{"formula": "ClPtTe", "sg": "P21/c", "xc": "r²SCAN+D4", "volume [Å³/atom]": 26}
{"formula": "CoCrF6", "sg": "P-1", "case": "start: HSE06", "xc": "G0W0@HSE06", "band gap by G0W0 from HSE06 [eV]": 3.87, "least direct gap within one spin by G0W0 from HSE06 [eV]": 3.90, "splitting of the conduction edge between the spins by G0W0 from HSE06 [eV]": 4.01, "splitting of the valence edge between the spins by G0W0 from HSE06 [eV]": 2.03}